cubic TlCl(110) grown on rhombohedral Sb₂Te₂Se(0001) was studied in r²SCAN+rVV10, where its work of separation equals 0.302 J/m², its shortest distance across equals 3.51 Å and its interface dipole equals 0.0228 eV.
amorphous Hf0.7Al0.3O1.85 on GaN was studied in r²SCAN with hybrid band edges (remark: a learned potential made the glass; this method failed a lab check: barrier for electrons), where its electron barrier equals 2.26 eV.
the Ru(101̄0)–ZrSe₃ monolayer interface was studied in r²SCAN+rVV10 (remark: the sheet didn't stay whole), where its unrelaxed work of separation equals 3.27 J/m², its spacing equals 1.88 Å, its work function of the contact equals 4.86 eV and its change of vacuum level on adding the sheet equals 0.426 eV.
Within r²SCAN+rVV10 with HSE06 band edges, rhombohedral Ba₃As₂O₈(0001) with a cubic Al(111) overlayer, fit 2 (remark: this method failed a lab check: a barrier's change between two metals on one substrate) is found to have an electron barrier of 2.71 eV and a hole barrier of 3.56 eV.
P63/mmc Ti2AlC(0001) on Fm-3m NaI(100), fit 2 was studied in r²SCAN+rVV10, where its shortest distance across equals 2.89 Å and its interface dipole equals 3.01 eV.
P4/nmm Ta2Se(001) on P42/mnm GeO2(100) was studied in r²SCAN+rVV10, where its shortest distance across equals 2.95 Å and its interface dipole equals -1.97 eV.
tetragonal Ba₂Nb₅O₉(001) grown on hexagonal Ti₂AlC(0001) was studied in r²SCAN+rVV10, where its work of separation equals 2.46 J/m², its shortest distance across equals 2.10 Å and its contact potential equals -1.74 eV.
Within r²SCAN+rVV10, rhombohedral Ca₂AsI(0001) grown on tetragonal Ba₂ZrS₄(101) is found to have a work of separation of 0.566 J/m², a shortest distance across of 2.81 Å and an interface dipole of 0.795 eV.